With r²SCAN+rVV10, we obtain for the etch step (*N)2(*NH)Si(OH) + HF(g) → (*N)2SiF(OH)···*NH2 (HF adding across the Si-N back bond (to *NH)) on β-Si$_{3}$N$_{4}$(0001) surface with 6.0 OH groups and 6.0 NH groups per nm² (lateral cell size: 1.50 nm²) (remark: one edge is a state of the slab's back; the surface is metastable, as it has a lower form) a highest occupied level of the slab (before the step, relative to vacuum) of -6.62 eV and a lowest unoccupied level of the slab (before the step, relative to vacuum) of -1.99 eV. With r²SCAN-D4//ωB97X-D3(BJ), we obtain for the gas-phase dissociative ionization e⁻ + SiH3(hmds) → SiH3 + hmds⁺ (rearranged) + 2 e⁻ (hmds: bis(trimethylsilyl)amido) (remark: not checked against measurements) a thermochemical threshold energy at 0 K of 9.99 eV. Calculations on the reaction Ru(tmm)(CO)3 → Ru(tmm)(CO)2* + CO* (Ru(tmm)(CO)3 = tricarbonyl(trimethylenemethane)ruthenium) on bare Ru(0001) (1.01 nm² cell) with r²SCAN+rVV10 (remark: not checked against measurements) yield a reaction energy (from the separated reactants to the adsorbed products, with the surface annealed) of -4.26 eV. With r2SCAN, we obtain for a Ga atom (bonded to 4 O; 3.12 Å from the defect) at an O vacancy (charge 0; the missing O was bonded to 1 In and 2 Zn; nearest metals In at 2.0 Å, Zn at 2.2 Å, Zn at 2.6 Å, Ga at 3.1 Å and Ga at 3.3 Å) in underdense amorphous InGaZnO$_{4}$ of density 4.75 g/cm³ (remark: such values missed their lab check; a learned potential made the glass; includes a lasting rearrangement of the glass) a quadrupole coupling C_Q of ⁷¹Ga of 20.4 MHz and a field-gradient asymmetry η of 0.34. With r²SCAN on r²SCAN+rVV10 geometries, we obtain for an N atom (in C6H4N3; bonded to 2 N, and to Zr of the surface) of reacted benzotriazole (split into C6H4N3 (on Zr) and H (on O)) on hydroxylated m-ZrO$_{2}$($\bar{1}$11) at a bridging OH coverage of 4.5 nm⁻² (surface coverage 0.75 nm⁻²) (remark: other products may be lower) a Bader charge of N (ground state) of -0.26 e, a Bader charge of N (with the core hole, counting its charge) of -0.49 e and an adsorbate's gain of Bader electrons with the core hole (which overstates the charge transfer) of 0.19. With LDA, we obtain for wurtzite GaN with Ca on 4.17% of the cation sites and Nb on 2.08% of the cation sites (stress-free, one quasi-random Ga45Ca2NbN48 cell) (remark: not checked against measurements) a lattice constant a of 3.183 Å and a lattice constant c of 5.166 Å. Calculations on the Rh(cod)Cp/purge/N$_{2}$H$_{4}$/purge cycle for thermal ALD of Rh on Rh(111) (doses: 10 Pa for 2 s then 100 Pa for 10 s, with 5 s purges, cod: 1,5-cyclooctadiene) with a mean-field microkinetic model on r²SCAN+rVV10//rev-vdW-DF2 (worse than guessing on published processes) (remark: this model missed its lab check; the model has no sink for the precursor's carbon, so any that stays limits growth; the slab's lower magnetic state isn't used; self-limited growth) yield a net Rh growth per cycle (400 °C) of 1.4 atoms/nm². Calculations on a van der Waals stack of 6 WSe$_{2}$ monolayers arranged as AbA/BcB/AbA/BcB/AbA/BcB (stacking listed bottom to top, anions in uppercase) with LDA (remark: not checked against measurements; the LDA lacks long-range dispersion) yield an interlayer binding energy (per interface) of 12.43 meV/Å². With transition-state theory on r²SCAN+rVV10 (no better than guessing on published processes), we obtain for the initial uptake of GeCl4 with no inhibitor on bare buckled-dimer Si(100)-p(2×2) vs a-SiO$_{2}$ (4.1 OH/nm²) (precursor pressure of 10 Pa) (remark: this method missed its lab check on sticking probabilities; first steps on ideal surfaces, not a film's selectivity; one patch of a glass that a learned potential made; the reference surface relaxed to a lower form; the slab has a lower form; this approach missed its lab check on selectivity; uptake on SiO2 may be too high; uptake on bare Si may be too low) a log10 of the uptake rate on bare Si over that on SiO2 (400 °C) of 5.7, a log10 of the uptake rate on bare Si over that on SiO2 (500 °C) of 5.1 and a log10 of the uptake rate on bare Si over that on SiO2 (600 °C) of 4.7. Calculations on the gas-phase ligand exchange AlF3 + SiH2I2 → AlF2I + SiH2FI with PBE0-D3(BJ)//ωB97X-D3(BJ) (remark: not checked against measurements) yield an activation enthalpy at 298 K (from separated reactants, singlet path) of -11.6 kJ/mol. Calculations on the reaction SiHI* → SiI* + H* on Si-terminated ZrSi2(021) (axes c < a < b) with harmonic transition-state theory on optB88-vdW//rev-vdW-DF2 (remark: the same calculation in rev-vdW-DF2 missed its lab check on barriers) yield a log10 of the forward rate constant in s⁻¹ (200 °C) of 10.0, a log10 of the forward rate constant in s⁻¹ (300 °C) of 10.5, a log10 of the forward rate constant in s⁻¹ (400 °C) of 10.9 and a log10 of the backward rate constant in s⁻¹ (300 °C, per site at unit coverages) of 5.8. Calculations on the reaction Al-N + HBr → Al-Br + H-N of one molecule with one Al-N bond in AlN glass (attack on Al bonded to 4 N, cleaving one typical 1.87 Å bond to N that links 3 Al, at 110° and 114° to that bond) with PBE0-D3(BJ) on r²SCAN+rVV10 geometries (remark: a learned potential made the glass; the molecule falls apart with no barrier; the attacked bond doesn't fully break) yield a calculated gap of the cell at Γ (in the product) of 4.13 eV.